{"formula": "Ti2AlC MAX phase", "sg": "P63/mmc", "case": "element: Al", "xc": "r²SCAN, harmonic", "root-mean-square displacement of Al along one axis at 298 K by r2SCAN [Å]": 0.086}